Computed values

According to DFT (PBEsol), Y-substituted polar orthorhombic Hf0.75Zr0.25O2 with Y on 12.5% of cation sites and 3.12% of the O sites vacant to compensate it (cell and ions relaxed to zero stress, single Hf21Zr7Y4O62 SQS cell, single-domain state, 1 along the long axis, 3 along P measured from the fluorite phase) (remark: not checked against measurements) has a piezoelectric coefficient e33 of -0.62 C/m2, a piezoelectric coefficient e31 of 0.07 C/m2, a piezoelectric coefficient e32 of -0.98 C/m2, a piezoelectric coefficient e15 of 0.24 C/m2 and a piezoelectric coefficient e24 of 0.73 C/m2.
According to r²SCAN+rVV10, wurtzite Al0.67Sc0.33N with Hf on 8.33% of the cation sites and C on 8.33% of the anion sites (σ = 0, monodomain, single SQS configuration, Al28Sc16Hf4C4N44) (remark: not checked against measurements) has a piezoelectric coefficient e33 of 3.04 C/m2, a piezoelectric coefficient e31 of -0.79 C/m2, a piezoelectric coefficient e15 of -0.18 C/m2 and a clamped-film piezoelectric coefficient e31,f of -3.03 C/m2.